Compound & Case & Functional & Remark & Vertical charge transition level above the VBM of amorphous La₂O₃ (charge 0 → -1) [eV] & Structural relaxation energy after vertical charging, q = 0 to q = -1 [eV] & Vertical charge transition level above the VBM of amorphous La₂O₃ (charge -1 → 0) [eV] & Structural relaxation energy after vertical charging, q = -1 to q = 0 [eV] & Mass-weighted structural difference between the equilibrium geometries in charge states 0 and -1 [amu^½ Å] \\
\hline
interstitial H near the interface of amorphous La2O3 on amorphous HfO2 & 5.3 Å into the amorphous La2O3 from interface 2, bonded to 1 La + 1 O at charge +1, bonded to 3 La at charge -1 & DFT-HSE06 & one site in one model; a metastable level; includes a wider rearrangement of the stack; the H stays a proton, with its electrons on the stack's own atoms; this method missed its lab check; includes rebonding & 4.78 & 2.86 & -0.30 & 2.23 & 17.6 \\